First-principles data

PBEsol on HSE06 geometries predicts that the (Zn<sub>Si</sub>–Zn<sub>Si</sub>) defect complex in Si (charge +1, spin 1/2, about C2h symmetry, nucleus: Si with 3 Si at 2.33 to 2.36 Å and 1 Zn at 2.41 Å, 4.05 Å from the atom with the most spin, mean of 4 alike) (remark: probably depends on the cell's size; sensitive to the k-mesh) has a spin density integrated over the atom's Voronoi cell of 0.026 electrons.